Computed values

Compound & Symmetry & Functional & Refractive index at 589 nm (perpendicular to the ac plane) & Refractive index at 589 nm (at 4° from c) & Refractive index at 589 nm (nearly perpendicular to the bc plane) \\
\hline
BCoHO9P2Pb & P-1 & r2SCAN+U shifted to the HSE06 gap & 1.77 & 1.77 & 1.79 \\